First-principles data

PBEsol on HSE06 geometries predicts that the Mg-As pair (MgGa–AsN) in wurtzite GaN in P6₃mc (charge 0, spin 1/2, about C3v symmetry, nucleus: Ga with 4 N at 1.93 to 2.00 Å, 4.88 Å from the atom with the most spin, mean of 3 alike) has a ⁶⁹Ga quadrupole coupling constant of 11.1 MHz and an atomic spin population (Voronoi partitioning) of 0.005 electrons.

HSE06 hybrid DFT gives the Li-F pair (LiGa–FO) in β-Ga₂O₃ (charge 0, spin 1/2, on the Ga site with 4 O at a mean 1.84 Å and the O site with 3 Ga at a mean 1.91 Å, about C1 symmetry, nucleus: Ga with 6 O at 1.92 to 2.08 Å, 2.02 Å from the atom with the most spin) a ⁶⁹Ga quadrupole coupling constant of -10.1 MHz, an asymmetry of the EFG tensor of 0.87, an atomic spin population (Voronoi partitioning) of -0.006 electrons, a PAW-sphere s spin population of the atom of -0.003 electrons and an integrated p spin density inside the atomic PAW sphere of -0.006 electrons.